{"compound": "Ga4TeSe2S", "space_group": "P3m1", "system": "-0.5% uniaxial strain along [11-20]", "method": "PBE+D3(BJ)", "average electron effective mass [mₑ]": 0.12}
{"compound": "trigonal Ge1 O8 Pb1 Si2", "space_group": "#156", "method": "PBEsol+U", "average electron effective mass [mₑ]": 0.56}
{"compound": "trigonal In1 N1 O4", "space_group": "#152", "method": "r2SCAN", "average electron effective mass [mₑ]": 0.33}
{"compound": "orthorhombic Cu1 K2 Sb1", "space_group": "#63", "system": "-2% biaxial strain in the (001) plane", "method": "PBEsol", "average electron effective mass [mₑ]": 0.43}
{"compound": "monoclinic Nb1 O5 V1", "space_group": "#9", "system": "+3% uniaxial strain along [001]", "method": "PBE", "remark": "doubtful", "average electron effective mass [mₑ]": 1.63}
{"compound": "In4Se3S", "space_group": "P3m1", "method": "PBEsol+D3", "remark": "doubtful: the gap is so narrow that the bands may be inverted", "average electron effective mass [mₑ]": 0.06}
{"compound": "InAlN2", "space_group": "R3m", "system": "+1.6% uniaxial strain along [0001]", "method": "PBE", "average electron effective mass [mₑ]": 0.09}
{"compound": "trigonal ordered Ga0.75Al0.25P", "space_group": "#156", "system": "-1% uniaxial strain along [0001]", "method": "rSCAN", "remark": "doubtful", "average electron effective mass [mₑ]": 0.19}
{"compound": "HfZr4O10", "space_group": "I4/m", "system": "+0.75% biaxial strain in the (001) plane", "method": "LDA", "remark": "doubtful: the result may have an error that comes from the set-up or the analysis", "average electron effective mass [mₑ]": 0.77}
{"compound": "tetragonal Ba1 F1 P1 Zn1", "space_group": "#129", "method": "PBE", "average electron effective mass [mₑ]": 0.24}
{"compound": "hexagonal Al2 Ga1 N3", "space_group": "#186", "system": "+5.4% shear strain between [1-100] and [0001]", "method": "revPBE+D3(BJ)", "average electron effective mass [mₑ]": 0.25}
{"compound": "monoclinic ordered Hf0.75Zr0.25S1.25Se0.75", "space_group": "#8", "system": "+1% biaxial strain in the (100) plane, other dimensions held", "method": "PBE+D3(BJ)", "average electron effective mass [mₑ]": 0.54}
{"compound": "monoclinic ordered Hf0.5Zr0.5O2", "space_group": "#7", "method": "PBEsol", "remark": "doubtful", "average electron effective mass [mₑ]": 2.00}
{"compound": "monoclinic ordered AgGa0.5Al0.5O2", "space_group": "#12", "system": "at 20 GPa", "method": "PBE+D3(BJ)", "average electron effective mass [mₑ]": 0.29}
{"compound": "rhombohedral ordered Ge1.5Si1.5N4", "space_group": "#166", "method": "rSCAN", "average electron effective mass [mₑ]": 0.36}
{"compound": "orthorhombic ordered Sn0.25Ge0.5Si0.25O2", "space_group": "#71", "method": "PBEsol", "average electron effective mass [mₑ]": 0.26}